First-principles data

With DFT-r2SCAN, we obtain for Ir2RuY3 (P-3m1) (remark: metallic, and in good metals electrons carry most of the heat) a ratio of bulk modulus to shear modulus of 2.28, a compressional wave velocity of 4.49 km/s, a shear sound velocity of 2.36 km/s, an average acoustic velocity of 2.64 km/s, a Debye temperature θD of 291 K and a minimum lattice thermal conductivity of 0.70 W/(m K).

With r2SCAN+rVV10, we obtain for Hf2CBi2 (R-3m) a shear modulus μ of 25.5 GPa, an elastic modulus (E) of 67.3 GPa, a transverse contraction ratio of 0.32, a density of 11.9 g/cm³, an incompressibility K of 50.5 GPa and a universal elastic anisotropy index of 13.

With r2SCAN+rVV10, we obtain for BiInPo (Pnma) a magnitude of e²qQ/h at the Bi site of 158 MHz, a maximum bismuth nuclear quadrupole resonance (NQR) frequency of 26.3 MHz, a Vzz(Po) of -19.1 ×10²¹ V/m² and an asymmetry parameter η of the Po EFG tensor of 0.80.

Calculations on Ag3LaCl6 (R-3) with r2SCAN+rVV10 yield a m*_DOS (electrons) of 0.49 m_e, an effective density of states at the conduction band edge at 300 K of 8.7e+18 per cm³, an energy separation to the next conduction band of 0.18 eV, a hole mass of 7.3 m_e, a hole DOS mass mdh of 16 m_e and a hole effective density of states (Nv) at 300 K of 1.6e+21 per cm³.

With r2SCAN+U, we obtain for CrPtCuO6 (C2/c) an average Bader charge of Cu of 1.35 e, an average Bader charge of Pt of 1.83 e, an average Bader charge of Cr of 2.09 e and an average Bader charge of O of -0.88 e.

With r2SCAN+rVV10, we obtain for C19H16N2OS (P1) a calculated Eg^dir of 2.05 eV.

Calculations on Pt6Rh5Mn (Immm) with DFT-r2SCAN yield a calculated E_gap of 0.00 eV.

Calculations on SbOF (Pnma) with r2SCAN+SOC yield a valence-band spin splitting of 0.00 meV, a linear-in-k valence-band spin-splitting parameter of 0.00 eV Å, a spin-orbit-induced spin splitting in the conduction band of 0.00 meV and a spin-splitting parameter α of the conduction band of 0.00 eV Å.

Calculations on C5H4Cl2N2O (Pna21) with DFT-HSE06 yield a calculated E_gap of 4.98 eV.

With DFT-HSE06, we obtain for In2CuPS2 (I-4m2) a calculated Eg^dir of 0.98 eV, a calculated SOC-corrected band gap of 0.97 eV and a calculated direct band gap with SOC of 0.97 eV.

With r2SCAN+U, we obtain for RuPuSr2O6 (P21/c) an O 2p orbital occupancy per atom of 4.9 and an occupied O 2p band center relative to the valence band maximum of -3.92 eV.

With DFT-r2SCAN, we obtain for Nb2Fe3Ru (P63/mmc) a Vzz(Ru) of 0.40 ×10²¹ V/m², an asymmetry parameter η of the Ru EFG tensor of 0.00, a magnitude of e²qQ/h at the Ru site of 4.43 MHz and a maximum ruthenium nuclear quadrupole resonance (NQR) frequency of 1.33 MHz.

With DFT-r2SCAN, we obtain for Co2Ba6ON6 (R-3) a density of 5.54 g/cm³.

Calculations on Ru5WSc2B2 (P4/mbm) with DFT-r2SCAN yield a C11 of 399 GPa, a C12 of 196 GPa, a C13 of 159 GPa, a C33 of 465 GPa, a C44 of 123 GPa and a C66 of 127 GPa.

With DFT-r2SCAN, we obtain for Li5Ni3N3 (P-62m) a σ_abs/V for a small spherical nanoparticle in water at λ = 400–700 nm of 17 μm²/μm³ and a σ_abs/V for a small spherical nanoparticle in water at λ = 700–1350 nm of 4.5 μm²/μm³.

With DFT-r2SCAN, we obtain for Sn2Ti8Sb (C2/m) a heat of formation of -0.35 eV atom⁻¹.